First-principles data

Q: What does mTASK give for MgZrZn (P4/nmm)?
A: The electronic density of states near the Fermi level (within about 0.2 eV) is 0.447 states/eV per atom.

Task: estimate the mBEEF result for AgErTe2 (P-421m, No. 113) (under 1 GPa).
Answer: electronic density of states near the Fermi level (within about 0.2 eV) 1.209 states/eV per atom, spin polarization P close to the Fermi level -91.84 % and largest atomic spin magnetic moment 2.644 Bohr magnetons

Q: What does BEEF-vdW give for NiS6Ti3 (R-3, No. 148)?
A: The electronic density of states near the Fermi level (within about 0.2 eV) is 0.393 states/eV per atom.

Task: estimate the HISS result for GeNi3S4 (Pmm2, No. 25).
Answer: electronic density of states near the Fermi level (within about 0.2 eV) 0.312 states/eV per atom

Q: What does PBEsol give for CuTa5 (C2/m, No. 12)?
A: The electronic density of states near the Fermi level (within about 0.2 eV) is 0.836 states/eV per atom.

Task: estimate the r²SCAN result for bct Sn (I4/mmm, No. 139).
Answer: electronic density of states near the Fermi level (within about 0.2 eV) 0.516 states/eV per atom, mean Fermi velocity ⟨vF⟩ 15.73 10⁵ m/s, G_Hill 11.29 GPa, Young's modulus (Voigt–Reuss–Hill average) 31.57 GPa, elastic modulus C11 60.72 GPa and elastic modulus C12 39.31 GPa
When Sn (I41/amd) is measured, the Young's modulus is 50 GPa (293 K, annealed). When Sn (body-centred tetragonal, I41/amd) is measured, the shear modulus is 19 GPa.

Q: What does r2SCAN+SOC give for AgPdRhZr (Pmmm, No. 47)?
A: The electronic density of states near the Fermi level (within about 0.2 eV) is 0.203 states/eV per atom.

Q: What does r²SCAN give for Ta4Pd3Pt (Fmm2)?
A: The electronic density of states near the Fermi level (within about 0.2 eV) is 0.910 states/eV per atom.

Q: What does MVS give for delta-AuSn (P63/mmc) (-1% biaxial strain in the (0001) plane)?
A: The electronic density of states near the Fermi level (within about 0.2 eV) is 0.324 states/eV per atom and the mean Fermi velocity ⟨vF⟩ is 12.11 10⁵ m/s.

Q: What does SCAN+rVV10 give for HgIr4Tl3 (P4/mmm, No. 123) (remark: doubtful)?
A: The electronic density of states near the Fermi level (within about 0.2 eV) is 0.482 states/eV per atom.

Q: What does r2SCAN+D3(BJ) give for F4Nb (I4/mmm, No. 139) (+1% biaxial strain parallel to (001)) (remark: doubtful: the average over energy may be far from the value at the Fermi level itself, and can even change the other way)?
A: The electronic density of states near the Fermi level (within about 0.2 eV) is 0.374 states/eV per atom.

Q: What does PBEsol give for BHf4N4Zr (I4/m, No. 87)?
A: The electronic density of states near the Fermi level (within about 0.2 eV) is 0.249 states/eV per atom.

Q: What does vdW-DF-cx give for Ca3Ga3Ge2Pd (P-62m, No. 189) (under biaxial strain of +3% in the (0001) plane, other dimensions fixed)?
A: The electronic density of states near the Fermi level (within about 0.2 eV) is 0.334 states/eV per atom.

Task: estimate the r²SCAN result for CoFe4Pd3 (P4/mmm, No. 123).
Answer: electronic density of states near the Fermi level (within about 0.2 eV) 0.568 states/eV per atom, spin polarization P close to the Fermi level -58.05 % and largest atomic spin magnetic moment 3.295 Bohr magnetons

Q: What does HISS give for AlCo (Pnma)?
A: The electronic density of states near the Fermi level (within about 0.2 eV) is 0.342 states/eV per atom.

Task: estimate the PBEsol result for AlCd3Pt4 (I4/mmm, No. 139) (lattice fixed to that of Pt4Zn3Al).
Answer: electronic density of states near the Fermi level (within about 0.2 eV) 0.212 states/eV per atom, G_Hill 102.0 GPa, Young's modulus (Voigt–Reuss–Hill average) 278.4 GPa, elastic modulus C11 443.3 GPa, elastic modulus C12 257.6 GPa and elastic modulus C13 315.8 GPa